SnBaK2Te4 (I-42m, no. 121)
functional: HSE06
calculated least direct gap: 1.64 eV

iron(III) chloride (R-3c, no. 167)
functional: r2SCAN+rVV10
calculated least direct gap: 1.33 eV

Na4Cu2S3 (C2/m)
functional: HSE06
calculated least direct gap: 2.81 eV

KAsF4 (C2)
functional: HSE06
calculated least direct gap: 6.48 eV

In3GaBr4 (Cmcm)
functional: HSE06
calculated least direct gap: 1.60 eV

Cs2NaMnF6 (I4/mmm)
functional: r2SCAN+U
calculated least direct gap: 1.80 eV

Mn3Ca5O8 (F222, no. 22)
functional: HSE06
calculated least direct gap: 4.31 eV

BaLi2F4 (P2, no. 3)
functional: r2SCAN
calculated least direct gap: 7.67 eV